rev-vdW-DF2 predicts that the band of the umbrella of CH3 bonded to Si (3 modes per cell) at the reacting site after the step N-H* + SiMe3Cl → N-SiMe3* + HCl on β-Si3N4(0001) with 6.0 NH2/nm² and 6.0 NH/nm² (cell area 1.5 nm²) (remark: such values missed their lab check in r2SCAN+rVV10; the product may have lower forms) has an intensity-weighted ⟨ν̃_harm⟩ of 1228 cm-1.
PBEsol at r²SCAN's lattice predicts that the H(i)–V(Si) complex in Si (elemental silicon) (charge -1, C3v symmetry, local vibrational mode: the highest of 2, mainly a stretch of Si-H) (remark: the ground state's spin is unsure) has a vibrational wavenumber in the harmonic approximation using a cell with 64 sites and a single k point of 1930 cm-1.
PBEsol predicts that the band of the umbrella of CH3 bonded to O (2 modes per cell) at the reacting site after the step O-H* + SiPh(OMe)3 → O-SiPh(OMe)2* + MeOH on α-cristobalite SiO2(101) with 4.9 single silanols per nm² (1.6 nm² cell) (remark: such values missed their lab check in r2SCAN+rVV10; the product may have lower forms) has an intensity-weighted ⟨ν̃_harm⟩ of 1410 cm-1.
RPBE at r²SCAN's lattice predicts that Si on Hf's site next to Sn on Hf's site in monoclinic HfO2 (P21/c) (charge 0, C1 symmetry, local vibrational mode: the 3rd highest of 3) (remark: its lab check passed, but had no case like this; may lie within the host's longitudinal optical band) has a mode frequency (harmonic) of 798 cm-1.
PBEsol gives the band of the bend of CH bonded to two C (mixed with the C-C stretch of CH bonded to two C; the highest in wavenumber of 7 such; one mode per cell) at the reacting site after the step O-H* + Hf(MeCp)2Me(OMe) → O-Hf(MeCp)2(OMe)* + CH4 on hydroxylated α-Al2O3(0001) slab bearing 15.3 bridging OH per square nanometer of surface (cell area 1.4 nm²) (remark: such values missed their lab check in r2SCAN+rVV10; the product may have lower forms) a harmonic normal-mode frequency of 1379 cm-1.
rev-vdW-DF2 predicts that the band of the O-H stretch of hydrogen-bonded OH2 bonded to Ga (the 4th highest in wavenumber of 5 such; 2 modes per cell) on GaN(0001), with OH on three in four of the top Ga atoms and H2O on the rest (1.0 nm² cell) (remark: the slab has an unscreened polarization field) has an intensity-weighted ⟨ν̃_harm⟩ of 2670 cm-1.
r2SCAN gives the H(i)–N(Se) complex in ZnSe (zinc(II) selenide) (charge 0, C3v symmetry, local vibrational mode: the 2nd highest of 4, a bend or wag of H across its bond to N, 2-fold degenerate) a mode frequency (harmonic) of 818 cm-1, a vibrational wavenumber in the harmonic approximation using a cell with 64 sites and a single k point of 827 cm-1 and a harmonic vibrational frequency with the defect's ¹⁴N replaced by ¹⁵N of 816 cm-1.
rev-vdW-DF2 predicts that the band of the O-H stretch of weakly hydrogen-bonded OH bonded to Si (one mode per cell) at the reacting site after the step O-H* + SiMe3(NMe2) → O-SiMe3* + HNMe2 on OH-terminated 4H-SiC(0001) (one OH per surface Si atom) (cell area 1.0 nm²) (remark: an idealized termination; the product may have lower forms) has a harmonic normal-mode frequency of 3541 cm-1.
r2SCAN gives As on C's site next to interstitial H in C (Fd-3m) (charge 0, C3v symmetry, local vibrational mode: the 2nd highest of 2, 2-fold degenerate) a mode frequency (harmonic) of 1877 cm-1 and a harmonic frequency from the reduced set of displacements used to compare functionals of 1883 cm-1.
HSE06 at r²SCAN's lattice gives Nb on Zr's site next to interstitial H in monoclinic ZrO2 (P21/c) (charge 0, C1 symmetry, local vibrational mode: the 3rd highest of 3) a mode frequency (harmonic) of 992 cm-1.
rev-vdW-DF2 gives the band of the bend of CH bonded to two C and Ru (mixed with the bend of NH bonded to C and Ru; C-C stretch of CH bonded to two C and Ru; the 7th highest in wavenumber of 7 such; 5 modes per cell) at the reacting site after the step aniline → NHPh* + H* (aniline dissociates at a bond to H) on bare Ru(0001) (1.0 nm² cell) (remark: such values missed their lab check in r2SCAN+rVV10; the product may have lower forms) an intensity-weighted ⟨ν̃_harm⟩ of 763 cm-1.
PBEsol at r²SCAN's lattice gives the H(i)–H(i) complex in tetragonal HfSiO4 (hafnium orthosilicate) (I4_1/amd, tetragonal) (charge -2, C2 symmetry, local vibrational mode: the highest of 4, shared by the defect's H and H) a mode frequency (harmonic) of 2090 cm-1.
ωB97X-D3(BJ) gives gaseous SnOF (name: fluorooxotin) a mode 1 harmonic frequency (3 modes sorted low to high) of 167 cm-1, a mode 2 harmonic frequency (3 modes sorted low to high) of 577 cm-1 and a mode 3 harmonic frequency (3 modes sorted low to high) of 602 cm-1.
RPBE at r²SCAN's lattice predicts that the V(In)–Si(Ga) complex in monoclinic InGaZnO4 (indium gallium zinc oxide) (P2/m, monoclinic) (Ga and Zn ordered in rows, charge -2, C1 symmetry, local vibrational mode: the 2nd highest of 4, mainly a stretch of O-Si) (remark: its lab check passed, but had no case like this) has a mode frequency (harmonic) of 873 cm-1.
ωB97X-D3(BJ) predicts that gaseous HONO⁺ (doublet, cation of: nitrous acid) has a mode 1 harmonic frequency (6 modes sorted low to high) of 645 cm-1, a mode 2 harmonic frequency (6 modes sorted low to high) of 654 cm-1, a mode 3 harmonic frequency (6 modes sorted low to high) of 1102 cm-1, a mode 4 harmonic frequency (6 modes sorted low to high) of 1363 cm-1, a mode 5 harmonic frequency (6 modes sorted low to high) of 1915 cm-1 and a mode 6 harmonic frequency (6 modes sorted low to high) of 3547 cm-1.
r2SCAN predicts that the H(i)–V(N) complex in AlN (aluminium nitride) (charge 0, Cs symmetry, local vibrational mode: the highest of 3, an asymmetric Al-H-Al stretch) (remark: rough, as the stretch pulls hard on its neighbours) has a mode frequency (harmonic) of 2210 cm-1 and a harmonic wavenumber with deuterium substituted for the hydrogen atom of the defect of 1575 cm-1.